compound & symmetry & system & method & remark & result & expt. \\
\hline
WO$_3$ & P$\bar{4}$2$_1$m & -1.5% biaxial strain in the (100) plane & TM & doubtful: the cells may differ in a second way, such as a distortion that only some of them made, so their differences needn't come from the stated change & calculated band gap 1.8 eV & unstrained WO3 (P21/c): band gap 2.6 eV (bulk) \\
Ca2Ir2AlSi & P4mm & - & DFT (PBEsol) & - & volume 20 Å³ per atom & - \\
YLaAl2Si2 & P-3m1 & on the lattice of CaLaAl2Si2 & r2SCAN meta-GGA & - & calculated band gap 0.0 eV & - \\
PbMoF6 & R-3 & - & SevenNet-0 (machine-learned potential) & without LO-TO splitting & highest zone-center phonon frequency 551 cm⁻¹ & - \\
Hg$_4$Se$_2$STe & Amm2 & - & SevenNet-l3i5+D3(BJ) (machine-learned potential) & - & highest zone-centre vibration of the computed cell 233.9 cm⁻¹; energy of mixing from Hg4S3Te and Hg4Se3Te in the Amm2 structure 0.970 meV/atom & - \\
K$_2$LiAlH$_6$ & Fm$\bar{3}$m & - & QSGW & - & calculated smallest direct gap 6.240 eV & - \\
CdSnSiO$_5$ & C2/c & at 8 GPa & r2SCAN meta-GGA & without LO-TO splitting & highest zone-center phonon frequency 995 cm⁻¹ & - \\
AlGaTe$_3$ & Cc & -2% biaxial strain in the (100) plane & HSE06 hybrid DFT & - & calculated smallest direct gap 1.464 eV; energy relative to the unstrained cell 4.943 meV/atom; mean in-plane stress, positive in tension -1.301 GPa & - \\
In$_2$Al$_5$P$_3$As$_4$ & R3m & - & r2SCAN meta-GGA & - & static dielectric constant 11 & - \\
NiPtAg$_2$O$_4$ & P2/m & +1.5% uniaxial strain along [010] & DSH & - & calculated smallest direct gap 2.507 eV & - \\
Hf$_3$CN$_2$ & P$\bar{3}$m1 & - & r2SCAN meta-GGA & - & resistivity at 300 K 14 μΩ cm & - \\
TiCoCuIn & F$\bar{4}$3m & - & OFR2 & - & density of states within about 0.2 eV of the Fermi level 0.936 states/eV per atom; mean Fermi velocity 2.445 10⁵ m/s & - \\